Computed values

Q: What does hybrid DFT (HSE06) give for rhombohedral Y2Ni2Se (space group R-3m, no. 166) (remark: doubtful: it includes the strain energy of another functional's geometry)?
A: The formation energy is -1.06 eV per atom.

Q: What does DFT-PBEsol give for monoclinic BaCaPdO3 (space group C2/c, no. 15)?
A: The formation energy is -2.08 eV per atom.

Task: estimate the DFT (LDA) result for GeScBiTe4 (space group I-4m2).
Answer: formation energy -0.41 eV per atom

Task: estimate the hybrid DFT (HSE06) result for monoclinic Mg2Cd4S4TeSe (space group Cm, no. 8).
Answer: formation energy -0.93 eV per atom

Task: estimate the SG4 result for orthorhombic Ba3Rh3CuIr2Sn6 (space group F222, no. 22) (remark: doubtful: it includes the strain energy of another functional's geometry).
Answer: formation energy -0.48 eV per atom

Q: What does SevenNet-0 (machine-learned potential) give for orthorhombic BeMgGe2N4 (space group Ama2, no. 40)?
A: The formation energy is -0.54 eV per atom.

Task: estimate the DFT-PBEsol result for NiO2F (space group C2221).
Answer: formation energy -0.76 eV per atom

Q: What does hybrid DFT (HSE06) give for orthorhombic Fe5Sb4 (space group Imm2, no. 44) (remark: doubtful: it includes the strain energy of another functional's geometry)?
A: The formation energy is 0.07 eV per atom.

Q: What does PET-OMat-S (machine-learned potential) give for cubic Ta3NbNi16Al4 (space group P-43m, no. 215)?
A: The formation energy is -0.33 eV per atom.

Q: What does SevenNet-0 (machine-learned potential) give for orthorhombic Ti3MoCo2Si3 (space group Amm2, no. 38)?
A: The formation energy is -0.81 eV per atom.

Task: estimate the revTPSS result for hexagonal ZrTaAlC (space group P63mc, no. 186).
Answer: formation energy -0.70 eV per atom

Task: estimate the r2SCAN+D4 result for rhombohedral CaZnAsCl (space group R-3m, no. 166) (remark: doubtful: it includes the strain energy of another functional's geometry).
Answer: formation energy -1.52 eV per atom